Calculated properties

When a sheet of NbSSe (-1.5% in-plane uniaxial strain perpendicular to the shortest lattice vector) is calculated with RPBE+SOC (remark: doubtful), the work function is 5.50 eV. We ran DFT-PBEsol on a sheet of Nb₃S₄Se₂ and found that its work function is 5.89 eV. We ran DFT (LDA) on a sheet of Sn₄SSeTe₂ (at the lattice parameters of Ge₄SSeTe₂) (remark: doubtful) and found that its work function is 4.08 eV. When a sheet of YCI is calculated with DFT (r2SCAN), the work function is 4.42 eV.